DFT results

r²SCAN predicts that the (0 1 0) facet of InTi<sub>5</sub> (No. 38) (t<sub>film</sub> = 5.9 Å) (remark: doubtful: the cells may differ in a second way, such as a distortion that only some of them made, so their differences needn't come from the stated change) has an average distance from each atom to its closest neighbor of 2.639 angstrom, a z<sub>max</sub> − z<sub>min</sub> of the slab's atomic positions of 4.149 angstrom and a minimum distance between any two atoms of 2.562 angstrom. HISS gives Te incorporated on the vanadium sublattice (Te<sub>V</sub>) in α-O<sub>5</sub>V<sub>2</sub> (No. 59) (sublattice concentration 1/8) (remark: doubtful) a calculated maximum gap around the Fermi energy of 2.830 eV. In experiments on undoped O5V2 (Pmmn), the band gap is 2.17 eV. HSE06 gives a neutral O vacancy (V<sub>O</sub>) (site 1 of 2) in FeMg<sub>2</sub>O<sub>6</sub>Ta (No. 146) (40-atom supercell, elemental reference states) (remark: not the ground state; doubtful: it includes the strain energy of another functional's geometry) a defect formation energy of 5.4 eV. r²SCAN predicts that a neutral O vacancy (Vac<sub>O</sub>) (site 1 of 4) in MnO<sub>8</sub>V<sub>3</sub> (No. 5) (24-site supercell) (remark: not the ground state) has a D(E) averaged from about 0.4 eV below to about 0.4 eV above E<sub>F</sub> of 0.142 states/eV per atom, a spin polarization near the Fermi level of 82.50 %, a total spin magnetic moment of the cell of 12 Bohr magnetons and a max. atomic spin moment m<sub>s</sub> of 4.075 Bohr magnetons. r²SCAN predicts that a neutral Al vacancy (V<sub>Al</sub>) (site 1 of 5) in Al<sub>7</sub>InN<sub>8</sub> (No. 8) (32-atom supercell, elemental reference states) has a defect formation energy of 9.0 eV. LDA predicts that Se incorporated on the O sublattice (Se<sub>O</sub>) in spinel Ga<sub>2</sub>O<sub>4</sub>Zn (sublattice concentration 1/16) (remark: doubtful: it includes the strain energy of another functional's geometry) has a substitutional energy of 4.9 eV. HSE06 predicts that the (1 1 0) facet of F<sub>6</sub>Fr<sub>2</sub>InNa (No. 225) (t<sub>film</sub> = 6.4 Å) has a γ<sub>surf</sub> of 0.3 J m-2. optPBE-vdW predicts that a neutral Ta vacancy (V<sub>Ta</sub>) (14-fold site) in Ta<sub>8</sub>W (No. 139) (W-rich environment, 27 atoms per supercell) (remark: doubtful: it includes the strain energy of another functional's geometry) has a defect formation energy of 3.4 eV. PET-OMat-S+D3(BJ) (machine-learned potential) gives InGaSSe (Cm) a minimum optical phonon frequency ω<sub>min</sub> at the Γ point (imaginary modes negative) of 75.94 cm^-1. r²SCAN gives the (1 1 0) facet of CdMg<sub>2</sub>N<sub>2</sub> (No. 139) (t<sub>film</sub> = 4.4 Å) an ionization potential of 4.3 eV. r²SCAN gives Ba<sub>2</sub>Se<sub>3</sub>Sr<sub>2</sub>Te (No. 139) an E<sub>f</sub> of -2.2 eV/atom. LDA predicts that P<sub>2</sub>SbSr<sub>4</sub> (No. 122) has a D(E) averaged from about 0.4 eV below to about 0.4 eV above E<sub>F</sub> of 0.793 states/eV per atom. r²SCAN predicts that the neutral Sb self-interstitial (Sb<sub>i</sub>) in Al<sub>3</sub>AsSb<sub>2</sub> (No. 186) (48-atom supercell, elemental reference states) (remark: doubtful) has a defect formation energy of 3.5 eV. LDA gives GaMn<sub>2</sub>W (No. 225) a D(E) averaged from about 0.2 eV below to about 0.2 eV above E<sub>F</sub> of 0.907 states/eV per atom, a mean Fermi speed of 2.109 10⁵ m/s, a spin polarization near the Fermi level of -44.21 % and a max. atomic spin moment m<sub>s</sub> of 0.455 Bohr magnetons. HSE06 predicts that Br incorporated on the F sublattice (Br<sub>F</sub>) (next to 1 Mg and 2 Mn) in F<sub>4</sub>MgMn (No. 14) (sublattice concentration 1/24) has a calculated maximum gap around the Fermi energy of 5.244 eV, a calculated E<sub>gap</sub> (HOMO-LUMO) of 5.244 eV, a total spin magnetic moment of the cell of 0.000 Bohr magnetons and a max. atomic spin moment m<sub>s</sub> of 4.489 Bohr magnetons. r²SCAN predicts that In2FeRuGa2 (Amm2) has a magnetic moment per atom of 0.3 Bohr magnetons per atom.